We ran RPBE on tetragonal PtNiAl4 [I422, #97] and found that its density of states within about 0.2 eV of the Fermi level is 0.407 states/eV per atom. We ran PET-OMAD-S (machine-learned potential) on MoRu [P-6m2] (+1.2% biaxial strain in the (0001) plane) and found that its volume is 14.5 Å³ per atom. We ran PBEsol on rhombohedral ordered BiTe0.25Se0.75 [R-3m, #166] ((0001) plane strained biaxially by +2%) and found that its strain normal to the (0001) plane is -3.280 %. We ran PBE on W2MoSe9 [Cmmm] (remark: doubtful: it includes the strain energy of another functional's geometry) and found that its energy of formation is 0.15 eV per atom. When rhombohedral ordered In0.5Ga0.5As [R3m, #160] ((0001) plane strained biaxially by -4.5%) is calculated with PBE, the volume is 24.9 Å³ per atom. We ran SevenNet-l3i5 (machine-learned potential) on monoclinic TiIrCo2Si4 [Pm, #6] and found that its energy of formation is -0.47 eV per atom. We ran PET-OMat-S (machine-learned potential) on monoclinic Nb4AlN5 [C2/m, #12] (remark: without LO-TO splitting) and found that its top optical phonon is 636 cm⁻¹. When zinc-blende GaAs [F-43m] is calculated with PBEsol, the density is 5.293 g/cm³, the mean distance to the nearest neighbour is 2.452 Å, the lattice constant a is 5.662 Å and the mean distance from the As site to its 4 nearest neighbours is 2.452 Å. Experimentally, GaAs (F-43m) has a density of 5.32 g/cm³ (zincblende, 300 K) and a = 5.65 Å (unstrained). When monoclinic Na2Li3VO5 [C2/c, #15] is calculated with PBE+U, the energy of formation is -2.21 eV per atom. We ran r2SCAN on BaSrTi2O6 [Pmm2] (+2.4% uniaxial strain along [001]) and found that its longest distance from O to its first shell of neighbours is 2.175 Å. When cubic ordered Sc0.25Al0.75N [P-43m, #215] is calculated with GW (G0W0@PBE), the calculated smallest direct gap is 4.808 eV. When HfTi4N5 [I4/m] is calculated with LAK, the energy of formation is -1.81 eV per atom. When cubic aluminum monophosphide (uniaxial ε_[110] = +3.6%, ε⊥ = 0) is calculated with PBE (remark: doubtful: the result may have an error that comes from the set-up or the analysis), the mean electron mass is 0.35 electron masses. We ran PBE on LiAgB2 [P-6m2] (at 6 GPa) and found that its density of states within about 0.2 eV of the Fermi level is 0.147 states/eV per atom. When vacancy-ordered double perovskite cesium chlorostannate (uniaxially strained by +1.6% along [001]) is calculated with MACE-MPA-0 (machine-learned potential), the energy relative to the unstrained cell is 0.445 meV/atom and the uniaxial stress, positive in tension is 0.245 GPa. We ran r2SCAN+rVV10 on rhombohedral MoSn3S8 [R-3m, #166] ((11-20) plane strained biaxially by -2.4%) and found that its largest spin moment on one atom is 1.570 μB. We ran GFN1-xTB (tight binding) on Ga4AlP5 [Imm2] (-0.5% biaxial strain in the (010) plane) and found that its energy relative to the unstrained cell is 0.499 meV/atom and its mean in-plane stress, positive in tension is -0.727 GPa. When K4V2O5 [C2/c] is calculated with r2SCAN, the largest spin moment on one atom is 1.650 μB. We ran PBE on monoclinic ordered WSe1.25Te0.75 [Cm, #8] (+5.4% [100]/[010] shear strain) (remark: doubtful) and found that its hole mass (harmonic mean over directions) is 0.963 m_e. We ran CHGNet 0.3.0 (machine-learned potential) on L12-ordered Fe3Pt ((001) plane strained biaxially by +1%) and found that its energy relative to the unstrained cell is 0.230 meV/atom and its mean in-plane stress, positive in tension is 0.167 GPa. When tetragonal Ti2Ag [I4/mmm, #139] is calculated with r2SCAN, the density of states within about 0.2 eV of the Fermi level is 0.587 states/eV per atom and the mean Fermi velocity is 3.820 10⁵ m/s. When SnSiO4 [C2] is calculated with HSE06@PBE, the calculated band gap is 4.14 eV. When hexagonal VWSe4 [P-6m2, #187] (in the TaWSe4 lattice) is calculated with PBE+D3(BJ), the net moment is 0.15 μB per atom. When ScTiTaO6 [P42nm] is calculated with MACE-MPA-0+D3(BJ) (machine-learned potential), the elastic constant C44 is 95.59 GPa and the Poisson's ratio (Hill average) is 0.300. We ran PBEsol on defect chalcopyrite cadmium selenogallate ((001) plane strained biaxially by +3%) and found that its energy relative to the unstrained cell is 5.398 meV/atom and its mean in-plane stress, positive in tension is 1.113 GPa. When trigonal Pt3Se4Te2 [P3m1, #156] is calculated with rev-vdW-DF2, the volume is 21.9 Å³ per atom. We ran PBE on orthorhombic diindium trioxide [Pnma, #62] (remark: doubtful: it includes the strain energy of another functional's geometry) and found that its energy of formation is -1.34 eV per atom. As measured, In2O3 (Ia-3) has a formation enthalpy of -221.3 kcal/mol (298 K). We ran PBE on rhombohedral Hg2BiBr [R-3m, #166] (at a pressure of 4 GPa) and found that its volume is 28.1 Å³ per atom. When B1 calcium monosulfide is calculated with r2SCAN, the mean electron mass is 0.42 electron masses. We ran PBEsol on InAlN2 [I-42d] and found that its energy relative to the Cm structure is -60.42 meV/atom. We ran MACE-MPA-0 (machine-learned potential) on AlB2N2P [P3m1] and found that its lowest optical phonon at the zone centre (negative if imaginary) is 115.1 cm⁻¹. When cubic YTi3N4 [Pm-3m, #221] is calculated with PBE, the energy of formation is -1.51 eV per atom.